DFT results

crystal & system & method & remark & result \\
\hline
bilayer MoSSe at the midpoint between AbA/BcB and AbA/CaC stacking (bottom layer S-Mo-Se, top layer Se-Mo-S, read upward) & εxx = εyy = -2%, atomic planes listed from the bottom, A/B/C for anions and a/b/c for cations & optB86b-vdW & not checked against measurements; sensitive to the choice of valence shells & energy measured from that of the AbA BcB registry 13.17 meV per unit cell; perpendicular distance between facing atomic planes of neighbouring layers 3.368 Å \\
a bilayer of H-MoSTe (S-Mo-Te from the bottom) on H-MoSTe (Te-Mo-S from the bottom) in AbA AbA stacking & sites lettered from the bottom, anions in capitals & r2SCAN+rVV10 & not checked against measurements & energy measured from that of the AbA BcB registry 85.57 meV per unit cell; perpendicular distance between facing atomic planes of neighbouring layers 3.662 Å \\
bilayer of H-WSeTe (Se-W-Te from the bottom) on H-WSeTe (Te-W-Se from the bottom) in AbA AbA stacking & registry given bottom first, anions in caps & HSE06-D3(BJ) on r2SCAN+rVV10 geometries & not checked against measurements; sensitive to the layer spacing, which this method didn't relax & energy measured from that of the AbA BcB registry 161.81 meV per unit cell \\
bilayer of H-MoSTe (Te-Mo-S from the bottom) on MoSe2 midway between AbA BcB and AbA CaC stacking & stacking order: bottom → top, anions: uppercase, in-plane lattices: strained to match & r2SCAN+rVV10 & not checked against measurements & energy measured from that of the AbA BcB registry 10.46 meV per unit cell; perpendicular distance between facing atomic planes of neighbouring layers 3.580 Å; dipole potential step (upper vacuum relative to lower vacuum) -1403.3 mV \\
bilayer of H-MoSeTe (Se-Mo-Te from the bottom) midway between AbA BcB and AbA CaC stacking & registry given bottom first, anions in caps & r2SCAN+rVV10 & not checked against measurements & energy measured from that of the AbA BcB registry 20.25 meV per unit cell; perpendicular distance between facing atomic planes of neighbouring layers 3.517 Å; dipole potential step (upper vacuum relative to lower vacuum) 1431.5 mV \\